Within harmonic transition-state theory on RPBE//rev-vdW-DF2, the loss of one F atom from adsorbed RuF5 to the Ru(0001) surface, leaving RuF4* and F* is found to have a log10 of the forward rate constant in s⁻¹ (200 °C) of 10.6, a log10 of the forward rate constant in s⁻¹ (300 °C) of 11.0, a log10 of the forward rate constant in s⁻¹ (400 °C) of 11.4, a log10 of the backward rate constant in s⁻¹ (300 °C, per site at unit coverages) of 8.0 and a log10 of the reaction probability per collision from the gas (300 °C) of 0.0.